Re4 S4 Se1 Te3 [R3m, No. 160] | r2SCAN meta-GGA (remark: without LO-TO splitting) | top optical phonon: 458 cm-1
ScPt5P [P4/mmm] | r2SCAN+rVV10 | density of states within about 0.2 eV of the Fermi level: 0.192 states/eV per atom
Zr2CS [R3m] | PET-OMat-S (machine-learned potential) | bulk modulus: 163 GPa; vs experiment: Zr2CS (MAX phase, P63/mmc): bulk modulus = 186 GPa
Al1 B2 Ga1 Sb4 [Pmm2, No. 25] | SevenNet-l3i5 (machine-learned potential) | energy of formation: 0.23 eV/atom